When a neutral Ag vacancy (next to 10 Ag and 2 Ir) in IrAg8 in I4/mmm (27-atom cell, Ir-rich) is calculated with r²SCAN, the defect formation energy is 1.4 eV.

When a (100) thin film of WPd$_{3}$ (about 9 Å thick ({0001} on the underlying hexagonal axes), with Au for the outermost Pd) is calculated with HSE06, the work function is 5.2 eV.